amorphous InGaZnO4 of low density (5.53 g/cm³), O atom (neighbours Ga at 1.85 Å (which has 4 O), Zn at 2.06 Å (5 O), In at 2.18 Å (5 O); 1.74 Å from the defect) at an O vacancy (charge +2; the missing O was bonded to 2 In and 2 Zn; nearest metals In at 2.0 Å, Zn at 2.5 Å, In at 2.6 Å, Zn at 3.1 Å and Zn at 3.3 Å); LAK ΔSCF on r²SCAN geometries (remark: not checked against measurements; a learned potential made the glass; includes a lasting rearrangement of the glass; without the cell's charged background, about 0.2 eV higher per unit of positive charge); O 1s core-level binding energy shift relative to the O average in the defect-free film: 0.03 eV
β-silicon nitride [P63/m], pair made of a H interstitial defect and an O interstitial defect, net spin 0 μB at charge +1 and 1 μB at charge 0; DD-r²SCAN (remark: one charge is never the lowest (negative U); such values missed their lab check); E_em for electron capture at q = +1 (vertical, if radiative): 1.12 eV; E_opt (vertical), hole photoionization to the valence band from charge +1: 5.83 eV
gas-phase dissociative electron attachment e⁻ + SiMe2Br2 → SiMeBr2⁻ + CH3; ωB97M-V//ωB97X-D3(BJ) (remark: not checked against measurements); reaction threshold energy from thermochemistry at 0 K: 1.48 eV
otherwise H-terminated Si(001)-(2×1), reaction BH3(g) → BH2* + H* (dissociative adsorption) at the two atoms of one dimer (bare Si and bare Si), 2.36 nm² cell; HSE06-D3(BJ)//r²SCAN+rVV10 with a ωB97M-V cluster correction (remark: r2SCAN+rVV10 missed its lab check on barriers; a higher saddle may lie on the way; the saddle covers only a later part of the step); activation barrier from the start of the path: 0.00 eV; E_TS − E(separated reactants): -2.12 eV; reverse activation barrier E_a(rev): 0.09 eV